Computed values

rhombohedral TaAsBr (R3m), 2D form, thickness 1 layer
functional: PET-OMat-S (machine-learned potential)
remark: doubtful: it includes the strain energy of another functional's geometry
formation energy per atom: -0.39 eV atom⁻¹

rhombohedral GaAlO3 (R32), neutral Al vacancy, 40-atom supercell, referenced to the pure elements
functional: GGA-PBEsol
ΔE_f: 12.22 eV

monoclinic GaAl2(100) surface (C2/m), 14.1 Å thick layer
functional: GGA-PBE
work function φ: 3.92 eV

monoclinic ZrPtS2Se2 (Pm), 2D form, thickness 1 layer
functional: DFT-LDA
calculated direct band gap: 0.847 eV